First-principles data

crystal, symmetry, method, remark, energy of formation [eV per atom]
Y5SiSe4, I4/m, MS1, doubtful: it includes the strain energy of another functional's geometry, -1.72
CrZrHf2N4, Pmmm, DFT-r2SCAN, -, -1.61
La2Mg3Ba, P4/mmm, DFT-HSE06, doubtful: it includes the strain energy of another functional's geometry, -0.12
PtRhGe2, Pmn21, r²SCAN+rVV10, doubtful: it includes the strain energy of another functional's geometry, -0.58
Ir2Rh3Co5, P3m1, MACE-MPA-0 (machine-learned potential), -, 0.07
Zr8Ir5RhCo2, Cm, SevenNet-l3i5 (machine-learned potential), -, -0.72
HgSn2O2Cl2, C2/m, MACE-MPA-0 (machine-learned potential), -, -1.07
NbTa3TiC4, Cm, PET-OMat-S (machine-learned potential), -, -0.71
ZnCd4S4Te, R3m, DFT-PBEsol, -, -0.57
Sn3Ge2, R3m, PET-OMAD-S (machine-learned potential), -, 0.04
PbHg3Te4, Pm-3m, PET-OMat-S (machine-learned potential), -, -0.07
Fe4Pt3CuNi, Cm, PET-OMat-S (machine-learned potential), -, -0.14
AlRh2Mg, P4/mmm, DFT-HSE06, doubtful: it includes the strain energy of another functional's geometry, -1.07
PtRh3Ir3, R-3, DFT-r2SCAN, -, -0.01
InScTe2, R-3m, DFT-PBEsol, -, -0.84
AgBSe2, P-1, PBEsol+D3(BJ), doubtful: it includes the strain energy of another functional's geometry, 0.13
AuLaGe, P-6m2, DFT-HSE06, doubtful: it includes the strain energy of another functional's geometry, -0.93
Cu4Si2Te5Se, P1, DFT-r2SCAN, -, -0.14
AgYCaS3, P21/m, PET-MAD-S 1.6 (machine-learned potential), -, -1.82
BaSrAl4Ge4, Cmmm, DFT-PBEsol, -, -0.39
Pd4Si, P4/nbm, DFT-HSE06, doubtful: it includes the strain energy of another functional's geometry, -0.60
Ga4Cu2YCa, Amm2, SevenNet-l3i5 (machine-learned potential), -, -0.47
InAgCa2, Pmma, DFT-HSE06, doubtful: it includes the strain energy of another functional's geometry, -0.36
AlNi2Nb, P4/mmm, DFT-PBEsol, -, -0.45